First-principles data

We ran RPBE//rev-vdW-DF2 on Rh(acac)(cod) adsorbed on Rh(111) precovered with 0.6 acac per nm² (1.57 nm² cell, acac: acetylacetonate, cod: 1,5-cyclooctadiene) (remark: the same calculation in rev-vdW-DF2 missed its lab check on clean surfaces) and found that its adsorption energy E_ads (negative = bound) is 0.68 eV and its adsorption energy relative to that on the clean surface (positive = destabilized) is 0.18 eV.